{"compound": "K2PdSe2", "space_group": "Cmc21", "method": "GGA-PBEsol", "lowest q = 0 optical phonon frequency ν_opt (minus sign if imaginary) [1/cm]": 18.66, "mean electronic dielectric constant ε_∞": 6.464, "directionally averaged long-wavelength refractive index": 2.542}
{"compound": "AlNbO4", "space_group": "Pnc2", "method": "r²SCAN", "lowest q = 0 optical phonon frequency ν_opt (minus sign if imaginary) [1/cm]": 147.8, "mean electronic dielectric constant ε_∞": 4.678, "directionally averaged long-wavelength refractive index": 2.163}
{"compound": "Hf2ZrGa3Al6", "space_group": "Fmmm", "system": "at 4 GPa", "method": "PET-OMat-S (machine-learned potential)", "lowest q = 0 optical phonon frequency ν_opt (minus sign if imaginary) [1/cm]": 72.75}
{"compound": "CdCN2", "space_group": "I-42d", "system": "+1.5% biaxial strain in the (100) plane", "method": "GGA-PBEsol", "lowest q = 0 optical phonon frequency ν_opt (minus sign if imaginary) [1/cm]": 30.73}
{"compound": "Sc2PBi", "space_group": "P63/mmc", "system": "at 1 GPa", "method": "HISS", "lowest q = 0 optical phonon frequency ν_opt (minus sign if imaginary) [1/cm]": 63.13}
{"compound": "ordered Ga0.75Al0.25P0.25As0.75", "space_group": "Pmm2", "method": "r²SCAN", "lowest q = 0 optical phonon frequency ν_opt (minus sign if imaginary) [1/cm]": 73.14}
{"compound": "Heusler HfRh2Al", "method": "HSE06", "lowest q = 0 optical phonon frequency ν_opt (minus sign if imaginary) [1/cm]": 152.1}
{"compound": "MgCaSe2", "space_group": "R3m", "method": "r²SCAN", "lowest q = 0 optical phonon frequency ν_opt (minus sign if imaginary) [1/cm]": 41.59, "mean phonon thermal conductivity κ_ph at a temperature of 300 K [W/(m·K)]": 5.777, "κ_lat ⊥ c at room temperature [W/(m·K)]": 6.666, "orientation-averaged phonon thermal conductivity at room temperature for isotopically pure material [W/(m·K)]": 5.947}
{"compound": "MgHgS2", "space_group": "R3m", "system": "at 2 GPa", "method": "r²SCAN", "lowest q = 0 optical phonon frequency ν_opt (minus sign if imaginary) [1/cm]": 41.48, "mean phonon thermal conductivity κ_ph at a temperature of 300 K [W/(m·K)]": 2.658, "κ_lat ⊥ c at room temperature [W/(m·K)]": 3.501, "lattice contribution to the c-axis thermal conductivity at room temperature [W/(m·K)]": 0.970, "orientation-averaged phonon thermal conductivity at room temperature for isotopically pure material [W/(m·K)]": 2.694}
{"compound": "MgSbSe2I", "space_group": "C2/m", "method": "r²SCAN", "lowest q = 0 optical phonon frequency ν_opt (minus sign if imaginary) [1/cm]": 37.80, "mean electronic dielectric constant ε_∞": 7.756, "directionally averaged long-wavelength refractive index": 2.785}
{"compound": "YZrSn", "space_group": "P4/nmm", "system": "on the lattice of YZrBi", "method": "GGA-PBEsol", "lowest q = 0 optical phonon frequency ν_opt (minus sign if imaginary) [1/cm]": 77.47}
{"compound": "K3InP2", "space_group": "Ibam", "method": "GGA-PBEsol", "lowest q = 0 optical phonon frequency ν_opt (minus sign if imaginary) [1/cm]": 52.87}